Relaxed structures from a DFT study of C on Si's site at the Si core of the basal 90° Shockley partial in SiC (P63mc)

They can include metastable forms and reference structures, such as a clean host or a free molecule. Learned potentials proposed many of the starting structures, and made any amorphous part.

The defect in the dipole's cell (C449Si447), relaxed in r2SCAN:
896
Lattice="19.5527 -20.1928 -1.5565 17.7566 20.1928 1.5522 0 0 12.3107" pbc="T T T"
C 8.89 -5.506 -0.064
C 17.573 -17.966 -0.012
Si 19.365 -17.342 -0.008
C 19.451 -15.449 -0.01
Si 15.932 -14.798 -0.01
Si 21.24 -14.823 -0.011
C 15.966 -12.907 -0.011
C 21.282 -12.919 -0.013
Si 14.201 -12.279 -0.012
Si 19.51 -12.286 -0.012
Si 24.852 -12.307 -0.02
C 14.203 -10.405 -0.013
C 19.521 -10.393 -0.012
C 24.865 -10.395 -0.015
Si 12.428 -9.794 -0.014
Si 17.742 -9.764 -0.011
Si 23.083 -9.751 -0.013
Si 28.432 -9.759 -0.016
C 12.412 -7.919 -0.02
C 17.722 -7.872 -0.011
C 23.077 -7.84 -0.01
C 28.441 -7.83 -0.008
Si 8.883 -7.356 -0.036
Si 14.171 -7.284 -0.013
Si 19.491 -7.238 -0.01
Si 24.858 -7.193 -0.009
Si 30.234 -7.204 -0.016
C 14.131 -5.407 -0.01
C 19.439 -5.348 -0.01
C 24.832 -5.28 -0.002
C 30.259 -5.286 -0.018
Si 10.645 -4.889 -0.02
Si 5.409 -4.814 -0.022
Si 15.876 -4.748 -0.008
Si 21.203 -4.7 -0.01
Si 32.08 -4.689 -0.01
Si 26.619 -4.616 0.037
C 10.654 -3.058 -0.011
C 5.49 -2.927 -0.019
C 15.776 -2.857 -0.002
C 21.089 -2.806 -0.014
C 32.16 -2.783 -0.014
Si 13.991 -2.255 0.001
Si 3.789 -2.239 0.011
Si 19.27 -2.196 -0.008
Si 24.666 -2.061 0.045
Si 30.371 -2.108 -0.024
C 13.788 -0.367 0.024
C 19.063 -0.311 -0.006
C 36.007 -0.304 -0.003
C 26.568 -2.685 0.108
C 4.053 -0.346 0.071
C 24.328 -0.143 0.103
Si 5.931 0.243 0.122
Si 11.993 0.228 0.069
Si 26.992 0.528 0.476
Si 9.407 0.203 1.2
C 25.094 0.574 1.34
C 8.072 -3.029 1.361
C 8.967 2.095 1.412
C 20.227 -17.98 1.534
Si 22.036 -17.362 1.537
C 22.117 -15.465 1.529
C 16.801 -15.434 1.528
Si 18.58 -14.808 1.528
Si 23.917 -14.85 1.522
C 13.323 -12.886 1.529
C 18.621 -12.911 1.527
C 23.952 -12.937 1.521
Si 16.854 -12.282 1.527
Si 22.177 -12.293 1.525
C 11.547 -10.415 1.525
C 16.859 -10.398 1.526
C 22.191 -10.391 1.526
C 27.539 -10.407 1.523
Si 9.771 -9.812 1.523
Si 15.083 -9.778 1.526
Si 20.408 -9.759 1.527
Si 25.76 -9.752 1.525
C 9.765 -7.946 1.51
C 15.064 -7.894 1.525
C 20.393 -7.858 1.528
C 25.762 -7.829 1.529
Si 11.53 -7.327 1.525
Si 16.825 -7.256 1.528
Si 22.169 -7.22 1.528
Si 27.549 -7.187 1.535
C 6.257 -5.458 1.515
C 11.51 -5.466 1.528
C 16.774 -5.371 1.53
C 22.122 -5.324 1.529
C 27.558 -5.269 1.549
Si 8.03 -4.879 1.456
Si 13.243 -4.788 1.528
Si 18.528 -4.724 1.529
Si 23.896 -4.666 1.531
Si 29.383 -4.654 1.535
C 2.888 -2.872 1.541
C 13.169 -2.897 1.54
C 18.415 -2.831 1.531
C 23.779 -2.772 1.529
C 29.452 -2.755 1.538
Si 6.373 -2.359 1.525
Si 11.398 -2.312 1.524
Si 16.613 -2.216 1.539
Si 21.942 -2.17 1.528
Si 33.114 -2.174 1.529
C 21.693 -0.292 1.524
C 33.353 -0.282 1.504
Si 19.899 0.33 1.537
Si 35.155 0.336 1.527
Si 29.879 0.395 1.521
C 14.383 2.177 1.547
C 19.725 2.222 1.537
C 24.925 2.192 1.513
Si 5.18 2.797 1.544
Si 10.753 2.757 1.514
Si 16.155 2.821 1.542
Si 21.466 2.87 1.535
Si 31.845 2.889 1.546
C 5.247 4.698 1.535
C 10.687 4.66 1.529
C 16.068 4.712 1.539
C 21.393 4.751 1.541
C 31.912 4.775 1.545
Si 7.055 5.309 1.508
Si 12.469 5.316 1.537
Si 17.838 5.355 1.539
Si 23.148 5.391 1.546
C 7.076 7.231 1.526
C 12.443 7.226 1.539
C 17.797 7.25 1.54
C 23.119 7.273 1.545
C 28.419 7.309 1.543
Si 10.654 7.854 1.537
Si 16.012 7.87 1.541
Si 21.342 7.883 1.542
Si 26.647 7.909 1.548
C 10.657 9.773 1.541
C 16.006 9.764 1.543
C 21.329 9.762 1.541
C 26.642 9.77 1.538
Si 14.229 10.402 1.543
Si 19.558 10.394 1.542
Si 24.867 10.379 1.539
C 24.866 12.247 1.534
C 14.251 12.309 1.547
C 19.572 12.285 1.544
Si 16.04 12.929 1.546
Si 21.347 12.897 1.541
C 16.095 14.824 1.55
C 21.389 14.779 1.542
Si 17.891 15.449 1.549
Si 27.659 -2.098 1.618
C 11.157 -0.422 1.591
C 1.342 -0.317 1.552
C 16.396 -0.331 1.555
Si 3.15 0.302 1.568
Si 14.574 0.284 1.58
C 3.35 2.194 1.551
C 30.065 2.283 1.563
Si 26.641 2.963 1.618
C 26.648 4.822 1.577
Si 28.415 5.441 1.551
C 18.003 17.346 1.556
Si 16.254 17.994 1.554
C 6.745 -0.523 1.758
C 28.078 -0.235 1.752
C 8.278 -0.528 2.47
C 24.524 -0.144 2.807
Si 8.809 -2.359 2.905
Si 8.883 -7.343 3.044
C 8.879 -5.482 3.019
Si 10.619 -4.833 3.048
Si 24.717 -2.069 2.994
C 30.794 -0.25 3.007
Si 22.599 0.37 3.002
Si 32.545 0.359 3.05
Si 7.941 2.719 2.971
C 7.953 4.642 3.025
C 17.567 -17.965 3.067
Si 19.361 -17.341 3.07
C 19.448 -15.448 3.068
Si 15.945 -14.783 3.068
Si 21.238 -14.821 3.066
C 15.975 -12.898 3.068
C 21.28 -12.919 3.064
Si 14.206 -12.279 3.068
Si 19.509 -12.286 3.066
Si 24.854 -12.309 3.058
C 14.206 -10.406 3.066
C 19.52 -10.393 3.067
C 24.866 -10.396 3.063
Si 12.431 -9.798 3.063
Si 17.741 -9.766 3.067
Si 23.084 -9.752 3.065
Si 28.432 -9.759 3.065
C 12.418 -7.929 3.058
C 17.721 -7.873 3.067
C 23.077 -7.84 3.067
C 28.442 -7.83 3.075
Si 14.174 -7.285 3.062
Si 19.49 -7.238 3.067
Si 24.859 -7.194 3.067
Si 30.234 -7.205 3.076
C 14.134 -5.407 3.063
C 19.437 -5.349 3.068
C 24.835 -5.284 3.064
C 30.262 -5.288 3.086
Si 5.409 -4.82 3.064
Si 15.876 -4.746 3.069
Si 21.202 -4.702 3.067
Si 32.086 -4.697 3.076
Si 26.624 -4.62 3.077
C 5.496 -2.942 3.072
C 10.576 -2.938 3.055
C 15.773 -2.853 3.075
C 21.083 -2.811 3.065
C 32.179 -2.802 3.081
C 26.582 -2.694 3.08
Si 3.784 -2.249 3.08
Si 13.982 -2.248 3.083
Si 19.267 -2.197 3.07
Si 30.409 -2.113 3.074
C 3.971 -0.35 3.11
C 13.703 -0.366 3.138
C 19.051 -0.314 3.067
C 35.995 -0.302 3.077
Si 5.765 0.24 3.146
Si 0.499 0.321 3.095
Si 17.251 0.311 3.083
C 6.067 2.131 3.067
C 11.663 2.119 3.085
C 17.071 2.204 3.079
C 22.352 2.247 3.068
C 32.7 2.253 3.078
Si 13.454 2.782 3.087
Si 18.826 2.844 3.074
Si 24.085 2.87 3.066
Si 34.477 2.869 3.077
Si 29.27 2.996 3.1
C 13.377 4.681 3.078
C 18.74 4.73 3.077
C 24.041 4.76 3.076
C 29.295 4.847 3.086
Si 9.758 5.279 3.064
Si 15.157 5.335 3.08
Si 20.499 5.373 3.078
Si 25.779 5.433 3.107
Si 31.065 5.433 3.083
C 9.757 7.209 3.074
C 15.121 7.238 3.08
C 20.462 7.261 3.079
C 25.768 7.301 3.091
Si 7.977 7.864 3.069
Si 13.332 7.86 3.08
Si 18.683 7.877 3.079
Si 23.994 7.897 3.082
Si 29.307 7.913 3.082
C 13.331 9.767 3.082
C 18.672 9.764 3.08
C 23.983 9.765 3.078
Si 11.552 10.419 3.081
Si 16.898 10.399 3.082
Si 22.211 10.387 3.079
C 11.568 12.344 3.086
C 16.918 12.297 3.084
C 22.217 12.268 3.079
Si 18.7 12.917 3.084
Si 23.99 12.866 3.072
Si 13.366 12.951 3.085
C 18.753 14.807 3.087
C 13.41 14.852 3.087
Si 20.539 15.426 3.084
Si 15.221 15.467 3.088
C 15.326 17.366 3.09
Si 18.91 17.979 3.095
Si 11.823 0.219 3.186
C 27.524 2.374 3.161
Si 27.867 0.563 3.461
Si 8.34 0.212 4.292
C 8.058 -3.008 4.495
Si 25.148 0.4 4.528
Si 29.961 0.539 4.477
C 8.795 2.081 4.502
C 20.225 -17.978 4.608
Si 22.033 -17.359 4.611
C 22.116 -15.463 4.604
C 16.8 -15.435 4.608
Si 18.58 -14.809 4.608
Si 23.917 -14.848 4.597
C 13.321 -12.891 4.608
C 18.621 -12.912 4.606
C 23.952 -12.936 4.597
Si 16.855 -12.281 4.607
Si 22.177 -12.293 4.602
C 11.549 -10.413 4.603
C 16.859 -10.397 4.607
C 22.191 -10.391 4.604
C 27.538 -10.408 4.6
Si 9.772 -9.812 4.598
Si 15.083 -9.775 4.605
Si 20.41 -9.757 4.605
Si 25.759 -9.75 4.603
C 9.765 -7.948 4.583
C 15.063 -7.891 4.603
C 20.396 -7.854 4.606
C 25.76 -7.825 4.607
Si 11.528 -7.325 4.588
Si 16.825 -7.255 4.605
Si 22.174 -7.213 4.605
Si 27.544 -7.177 4.614
C 6.258 -5.465 4.596
C 11.508 -5.46 4.581
C 16.774 -5.37 4.607
C 22.133 -5.312 4.604
C 27.535 -5.243 4.628
Si 8.021 -4.87 4.555
Si 13.249 -4.799 4.602
Si 18.529 -4.724 4.608
Si 23.912 -4.645 4.592
Si 29.339 -4.605 4.612
C 2.89 -2.866 4.621
C 13.184 -2.919 4.612
C 18.415 -2.832 4.61
C 23.828 -2.725 4.567
C 29.337 -2.633 4.609
Si 11.417 -2.366 4.625
Si 6.377 -2.3 4.608
Si 16.615 -2.217 4.614
Si 21.963 -2.16 4.588
Si 33.123 -2.175 4.611
C 1.356 -0.317 4.642
C 16.41 -0.331 4.621
C 21.726 -0.284 4.55
C 33.346 -0.282 4.607
Si 14.6 0.286 4.638
Si 19.91 0.331 4.586
Si 35.149 0.337 4.618
C 3.364 2.189 4.635
C 14.399 2.18 4.621
C 19.723 2.221 4.609
C 24.963 2.286 4.622
C 30.137 2.389 4.627
Si 10.683 2.684 4.597
Si 5.2 2.782 4.628
Si 16.163 2.824 4.618
Si 21.466 2.863 4.606
Si 31.886 2.935 4.621
C 10.654 4.619 4.609
C 5.254 4.688 4.615
C 16.072 4.714 4.617
C 21.395 4.747 4.613
C 31.936 4.807 4.621
Si 7.062 5.295 4.587
Si 12.452 5.295 4.615
Si 17.841 5.356 4.616
Si 23.146 5.395 4.611
Si 28.424 5.446 4.634
C 7.079 7.223 4.604
C 12.435 7.215 4.617
C 17.799 7.251 4.618
C 23.118 7.275 4.615
C 28.424 7.313 4.625
Si 10.652 7.855 4.614
Si 16.014 7.87 4.618
Si 21.342 7.884 4.617
Si 26.65 7.909 4.626
C 10.657 9.773 4.619
C 16.007 9.765 4.62
C 21.329 9.762 4.618
C 26.642 9.77 4.615
Si 14.229 10.404 4.62
Si 19.558 10.394 4.619
Si 24.868 10.38 4.615
C 14.25 12.312 4.623
C 19.571 12.284 4.621
C 24.867 12.251 4.611
Si 16.04 12.93 4.623
Si 21.346 12.896 4.619
C 16.094 14.825 4.626
C 21.388 14.777 4.621
Si 17.891 15.451 4.626
C 18.002 17.349 4.633
Si 16.25 17.994 4.631
Si 27.385 -2.067 4.676
C 6.594 -0.403 4.688
Si 3.177 0.298 4.667
Si 26.669 2.974 4.682
C 26.662 4.832 4.652
C 11.027 -0.536 4.835
C 26.901 -0.238 4.812
C 9.484 -0.556 5.511
Si 8.975 -2.388 5.969
C 17.573 -17.965 6.144
Si 19.365 -17.342 6.148
C 19.451 -15.448 6.146
Si 15.935 -14.796 6.146
Si 21.24 -14.822 6.145
C 15.968 -12.905 6.145
C 21.282 -12.919 6.143
Si 14.204 -12.276 6.145
Si 19.51 -12.286 6.144
Si 24.851 -12.307 6.136
C 14.204 -10.403 6.143
C 19.521 -10.393 6.144
C 24.864 -10.394 6.141
Si 12.428 -9.792 6.142
Si 17.742 -9.764 6.144
Si 23.083 -9.75 6.143
Si 28.432 -9.759 6.14
C 12.412 -7.918 6.136
C 17.723 -7.871 6.144
C 23.076 -7.838 6.145
C 28.441 -7.829 6.148
Si 8.883 -7.356 6.119
Si 14.172 -7.283 6.143
Si 19.492 -7.236 6.145
Si 24.857 -7.188 6.144
Si 30.234 -7.205 6.14
C 8.89 -5.507 6.091
C 14.132 -5.406 6.145
C 19.441 -5.346 6.145
C 24.829 -5.271 6.146
C 30.26 -5.288 6.137
Si 10.645 -4.889 6.135
Si 5.409 -4.814 6.133
Si 15.877 -4.748 6.147
Si 21.207 -4.697 6.142
Si 32.08 -4.689 6.146
C 10.654 -3.058 6.145
C 5.49 -2.927 6.136
C 21.098 -2.801 6.135
C 32.16 -2.784 6.142
Si 19.275 -2.194 6.144
Si 30.371 -2.108 6.131
C 19.073 -0.31 6.143
C 24.245 -0.25 6.059
C 30.63 -0.216 6.088
Si 22.502 0.356 6.11
Si 32.487 0.371 6.129
C 11.69 2.12 6.141
C 22.347 2.248 6.142
Si 7.952 2.723 6.09
Si 24.067 2.932 6.142
C 7.956 4.645 6.125
Si 9.758 5.283 6.144
Si 7.976 7.864 6.146
Si 26.62 -4.613 6.188
C 15.778 -2.857 6.154
C 26.568 -2.68 6.25
Si 13.992 -2.255 6.157
Si 3.789 -2.239 6.166
Si 24.651 -2.101 6.152
C 13.789 -0.367 6.181
C 4.053 -0.346 6.227
C 36.004 -0.303 6.151
Si 11.994 0.228 6.225
Si 0.494 0.323 6.168
Si 17.252 0.312 6.16
C 6.097 2.14 6.183
C 17.071 2.204 6.158
C 32.692 2.256 6.159
C 27.512 2.35 6.234
Si 13.467 2.794 6.151
Si 18.828 2.84 6.152
Si 29.265 2.944 6.181
Si 34.475 2.867 6.161
C 13.382 4.688 6.154
C 18.743 4.728 6.154
C 24.028 4.799 6.152
C 29.291 4.818 6.171
Si 15.161 5.338 6.154
Si 20.503 5.371 6.154
Si 25.782 5.44 6.182
Si 31.06 5.423 6.162
C 9.758 7.211 6.151
C 15.124 7.24 6.156
C 20.464 7.26 6.157
C 25.769 7.306 6.168
Si 13.334 7.859 6.155
Si 18.684 7.877 6.157
Si 23.993 7.896 6.158
Si 29.309 7.918 6.161
C 13.333 9.765 6.158
C 18.672 9.764 6.158
C 23.982 9.764 6.154
Si 11.555 10.415 6.159
Si 16.898 10.398 6.159
Si 22.211 10.387 6.156
C 11.574 12.332 6.164
C 16.918 12.297 6.162
C 22.217 12.267 6.157
Si 13.368 12.948 6.165
Si 18.7 12.917 6.161
Si 23.991 12.863 6.152
C 13.416 14.848 6.169
C 18.753 14.808 6.164
Si 20.539 15.429 6.163
Si 15.223 15.466 6.167
C 15.331 17.365 6.171
Si 18.911 17.98 6.175
Si 5.931 0.243 6.278
Si 27.165 0.533 6.538
Si 9.407 0.203 7.356
C 8.072 -3.029 7.517
Si 25.075 0.541 7.544
Si 8.03 -4.879 7.612
C 8.968 2.095 7.567
C 20.227 -17.98 7.69
Si 22.036 -17.362 7.692
C 22.117 -15.465 7.685
C 16.801 -15.433 7.685
Si 18.58 -14.808 7.684
Si 23.917 -14.849 7.677
C 13.323 -12.885 7.684
C 18.621 -12.911 7.683
C 23.952 -12.937 7.677
Si 16.854 -12.281 7.683
Si 22.177 -12.292 7.681
C 11.548 -10.413 7.682
C 16.859 -10.397 7.682
C 22.191 -10.39 7.682
C 27.538 -10.405 7.678
Si 9.771 -9.811 7.679
Si 15.083 -9.777 7.683
Si 20.409 -9.758 7.683
Si 25.759 -9.748 7.68
C 9.765 -7.946 7.666
C 15.064 -7.894 7.681
C 20.393 -7.857 7.684
C 25.76 -7.822 7.685
Si 11.53 -7.327 7.681
Si 16.826 -7.255 7.683
Si 22.169 -7.218 7.684
Si 27.548 -7.183 7.691
C 6.257 -5.458 7.67
C 11.51 -5.466 7.683
C 16.777 -5.369 7.685
C 22.122 -5.321 7.684
C 27.556 -5.263 7.705
Si 13.243 -4.788 7.683
Si 18.532 -4.722 7.685
Si 23.895 -4.663 7.686
Si 29.383 -4.654 7.691
C 2.887 -2.872 7.696
C 13.17 -2.897 7.695
C 18.422 -2.828 7.686
C 23.783 -2.767 7.684
C 29.452 -2.757 7.693
Si 6.373 -2.359 7.681
Si 11.398 -2.312 7.68
Si 16.617 -2.216 7.694
Si 21.947 -2.166 7.682
Si 33.114 -2.173 7.685
C 11.157 -0.422 7.746
C 1.341 -0.317 7.707
C 16.405 -0.33 7.711
C 21.706 -0.286 7.675
C 33.353 -0.281 7.66
Si 3.149 0.302 7.723
Si 14.578 0.285 7.736
Si 19.906 0.331 7.689
Si 35.155 0.336 7.682
Si 29.913 0.395 7.692
C 3.35 2.194 7.707
C 14.385 2.177 7.703
C 19.727 2.221 7.691
C 30.076 2.287 7.72
C 24.907 2.389 7.698
Si 5.179 2.797 7.699
Si 10.753 2.757 7.669
Si 16.157 2.821 7.697
Si 21.47 2.866 7.687
Si 31.851 2.893 7.704
C 5.246 4.698 7.691
C 10.687 4.66 7.685
C 16.069 4.712 7.695
C 21.396 4.749 7.695
C 26.663 4.843 7.731
C 31.917 4.778 7.701
Si 7.054 5.309 7.663
Si 12.469 5.316 7.693
Si 17.84 5.354 7.694
Si 23.146 5.403 7.7
Si 28.423 5.455 7.706
C 7.076 7.232 7.682
C 12.443 7.227 7.695
C 17.799 7.25 7.695
C 23.118 7.28 7.699
C 28.424 7.319 7.699
Si 10.654 7.855 7.692
Si 16.013 7.869 7.696
Si 21.342 7.885 7.696
Si 26.65 7.912 7.704
C 10.657 9.773 7.697
C 16.007 9.764 7.698
C 21.328 9.763 7.696
C 26.643 9.773 7.693
Si 14.229 10.402 7.699
Si 19.558 10.395 7.697
Si 24.866 10.378 7.694
C 24.865 12.246 7.689
C 14.251 12.309 7.702
C 19.572 12.286 7.699
Si 16.04 12.929 7.702
Si 21.347 12.897 7.696
C 16.095 14.824 7.705
C 21.389 14.779 7.698
Si 17.891 15.449 7.705
C 18.002 17.346 7.711
Si 16.253 17.994 7.709
Si 27.66 -2.09 7.772
Si 26.659 2.987 7.763
C 6.745 -0.523 7.913
C 28.142 -0.238 7.922
C 8.278 -0.528 8.626
Si 8.809 -2.359 9.06
Si 7.941 2.719 9.126
C 17.569 -17.965 9.224
Si 19.361 -17.341 9.226
C 19.448 -15.448 9.223
Si 15.943 -14.784 9.225
Si 21.238 -14.821 9.222
C 15.973 -12.899 9.223
C 21.28 -12.918 9.22
Si 14.204 -12.281 9.225
Si 19.509 -12.286 9.222
Si 24.853 -12.309 9.213
C 14.205 -10.407 9.223
C 19.52 -10.393 9.222
C 24.866 -10.395 9.219
Si 12.43 -9.798 9.22
Si 17.741 -9.765 9.222
Si 23.084 -9.751 9.221
Si 28.432 -9.758 9.22
C 12.418 -7.929 9.214
C 17.722 -7.872 9.222
C 23.077 -7.838 9.222
C 28.441 -7.828 9.23
Si 8.883 -7.343 9.2
Si 14.174 -7.285 9.218
Si 19.491 -7.237 9.223
Si 24.857 -7.188 9.225
Si 30.234 -7.204 9.232
C 8.879 -5.482 9.174
C 14.135 -5.407 9.218
C 19.44 -5.347 9.225
C 24.83 -5.272 9.228
C 30.261 -5.287 9.242
Si 5.409 -4.82 9.219
Si 10.619 -4.833 9.203
Si 15.876 -4.746 9.224
Si 21.205 -4.699 9.224
Si 32.086 -4.696 9.232
Si 26.622 -4.613 9.235
C 5.496 -2.942 9.227
C 10.576 -2.938 9.21
C 15.774 -2.853 9.23
C 21.092 -2.805 9.226
C 32.179 -2.802 9.237
C 26.572 -2.68 9.243
Si 3.784 -2.249 9.236
Si 13.983 -2.248 9.238
Si 19.273 -2.196 9.228
Si 24.688 -2.106 9.201
Si 30.408 -2.111 9.231
C 19.067 -0.312 9.229
C 35.996 -0.302 9.233
C 24.409 -0.229 9.159
C 30.81 -0.248 9.18
Si 17.259 0.312 9.24
Si 22.561 0.366 9.2
Si 32.555 0.36 9.213
C 6.066 2.131 9.222
C 11.663 2.119 9.24
C 17.074 2.204 9.234
C 22.351 2.249 9.23
C 32.702 2.254 9.237
Si 13.455 2.782 9.242
Si 18.828 2.843 9.23
Si 24.065 2.933 9.244
Si 34.478 2.87 9.235
C 7.953 4.643 9.181
C 13.377 4.681 9.234
C 18.743 4.73 9.232
C 29.295 4.847 9.241
Si 9.758 5.28 9.219
Si 15.158 5.335 9.235
Si 20.502 5.373 9.233
Si 31.065 5.433 9.239
C 9.757 7.209 9.23
C 15.122 7.238 9.235
C 20.464 7.261 9.235
C 25.769 7.307 9.247
Si 7.976 7.865 9.224
Si 13.333 7.86 9.236
Si 18.684 7.877 9.234
Si 23.993 7.897 9.24
Si 29.308 7.915 9.239
C 13.331 9.767 9.238
C 18.672 9.764 9.236
C 23.982 9.765 9.234
Si 11.552 10.42 9.237
Si 16.898 10.399 9.237
Si 22.211 10.387 9.235
C 11.568 12.344 9.242
C 16.918 12.297 9.24
C 22.217 12.268 9.234
Si 18.699 12.917 9.239
Si 23.99 12.865 9.228
Si 13.366 12.951 9.24
C 18.753 14.807 9.242
C 13.41 14.852 9.242
Si 20.538 15.426 9.239
Si 15.221 15.467 9.244
C 15.325 17.366 9.246
C 3.971 -0.35 9.265
C 13.704 -0.366 9.292
Si 5.765 0.24 9.301
Si 11.824 0.219 9.34
Si 0.5 0.321 9.25
C 27.519 2.373 9.316
Si 29.269 2.994 9.255
C 24.028 4.801 9.25
Si 25.781 5.441 9.263
Si 18.909 17.979 9.25
Si 27.855 0.563 9.641
Si 8.34 0.213 10.448
Si 29.957 0.533 10.64
C 9.766 -7.949 10.739
Si 11.528 -7.325 10.744
C 11.508 -5.46 10.736
Si 8.021 -4.87 10.71
C 8.058 -3.008 10.65
C 8.795 2.081 10.657
Si 7.062 5.295 10.743
C 20.226 -17.978 10.764
Si 22.034 -17.359 10.766
C 22.116 -15.463 10.759
C 16.799 -15.436 10.763
Si 18.579 -14.81 10.763
Si 23.917 -14.848 10.752
C 13.316 -12.898 10.764
C 18.62 -12.912 10.761
C 23.952 -12.936 10.752
Si 16.854 -12.282 10.763
Si 22.177 -12.292 10.758
C 11.548 -10.416 10.759
C 16.859 -10.398 10.762
C 22.191 -10.391 10.759
C 27.537 -10.408 10.755
Si 9.772 -9.813 10.754
Si 15.083 -9.776 10.76
Si 20.41 -9.757 10.76
Si 25.759 -9.75 10.758
C 15.063 -7.892 10.759
C 20.396 -7.854 10.761
C 25.76 -7.825 10.763
Si 16.825 -7.255 10.761
Si 22.174 -7.213 10.762
Si 27.543 -7.175 10.77
C 6.257 -5.464 10.752
C 16.774 -5.37 10.763
C 22.133 -5.311 10.763
C 27.533 -5.24 10.784
Si 13.249 -4.799 10.757
Si 18.529 -4.724 10.763
Si 23.911 -4.644 10.773
Si 29.336 -4.602 10.768
C 2.89 -2.866 10.776
C 13.184 -2.919 10.766
C 18.416 -2.831 10.765
C 23.826 -2.721 10.775
C 29.332 -2.627 10.766
Si 11.417 -2.366 10.78
Si 6.377 -2.3 10.763
Si 16.615 -2.217 10.769
Si 21.962 -2.162 10.763
Si 33.124 -2.174 10.767
Si 27.369 -2.056 10.847
C 6.594 -0.403 10.843
C 1.357 -0.317 10.797
C 16.412 -0.331 10.775
C 21.738 -0.284 10.752
C 33.353 -0.282 10.768
Si 3.177 0.298 10.823
Si 14.6 0.286 10.793
Si 19.914 0.332 10.764
Si 35.153 0.337 10.776
Si 25.108 0.407 10.767
C 3.365 2.189 10.79
C 14.4 2.18 10.776
C 19.723 2.221 10.769
C 24.947 2.293 10.769
C 30.126 2.384 10.786
Si 10.684 2.684 10.752
Si 5.2 2.783 10.783
Si 16.164 2.824 10.773
Si 21.463 2.866 10.769
Si 31.879 2.933 10.779
Si 26.656 2.968 10.841
C 10.654 4.62 10.764
C 5.254 4.688 10.771
C 16.073 4.714 10.772
C 21.393 4.75 10.773
C 26.658 4.828 10.808
C 31.933 4.805 10.777
Si 12.452 5.295 10.77
Si 17.841 5.356 10.771
Si 23.143 5.403 10.785
Si 28.42 5.441 10.789
C 7.079 7.224 10.759
C 12.435 7.216 10.772
C 17.799 7.251 10.773
C 23.116 7.28 10.781
C 28.423 7.31 10.78
Si 10.651 7.855 10.769
Si 16.014 7.87 10.773
Si 21.341 7.886 10.775
Si 26.649 7.909 10.783
C 10.656 9.774 10.774
C 16.007 9.765 10.775
C 21.328 9.763 10.774
C 26.642 9.769 10.771
Si 14.229 10.405 10.776
Si 19.557 10.394 10.775
Si 24.868 10.38 10.771
C 14.25 12.312 10.779
C 19.571 12.285 10.777
C 24.867 12.251 10.766
Si 16.04 12.93 10.779
Si 21.346 12.896 10.774
C 16.094 14.825 10.781
C 21.388 14.777 10.776
Si 17.891 15.451 10.782
C 18.002 17.349 10.788
Si 16.25 17.994 10.787
C 11.027 -0.536 10.99
C 26.856 -0.227 11.01
C 9.484 -0.555 11.666
Si 8.975 -2.388 12.124
C 30.627 -0.218 12.245
Si 7.952 2.723 12.245
Si 0.496 0.322 12.324
Si 17.247 0.311 12.318
Si 22.526 0.372 12.316
Si 32.485 0.369 12.287
C 6.097 2.14 12.339
C 11.69 2.12 12.295
C 17.069 2.204 12.314
C 22.34 2.254 12.306
C 32.689 2.254 12.315
Si 13.466 2.794 12.306
Si 18.826 2.841 12.31
Si 24.072 2.896 12.31
Si 29.235 2.921 12.341
Si 34.473 2.866 12.316
C 7.957 4.646 12.28
C 13.382 4.688 12.309
C 18.74 4.729 12.311
C 24.033 4.775 12.322
C 29.276 4.8 12.326
Si 9.758 5.283 12.299
Si 15.16 5.338 12.309
Si 20.5 5.372 12.312
Si 25.778 5.431 12.339
Si 31.051 5.414 12.318
C 9.758 7.211 12.307
C 15.123 7.24 12.311
C 20.462 7.261 12.313
C 25.767 7.3 12.324
Si 7.977 7.865 12.301
Si 13.334 7.859 12.31
Si 18.683 7.877 12.313
Si 23.993 7.897 12.318
Si 29.305 7.913 12.317
C 13.333 9.765 12.313
C 18.672 9.764 12.314
C 23.983 9.765 12.311
Si 11.554 10.415 12.314
Si 16.898 10.399 12.315
Si 22.211 10.387 12.312
C 11.573 12.333 12.319
C 16.918 12.297 12.317
C 22.217 12.267 12.312
Si 13.368 12.949 12.32
Si 18.7 12.917 12.316
Si 23.991 12.863 12.307
C 13.416 14.848 12.324
C 18.753 14.808 12.319
Si 20.539 15.429 12.318
Si 15.224 15.466 12.322
C 15.332 17.364 12.326
Si 18.912 17.979 12.331
C 27.469 2.314 12.404
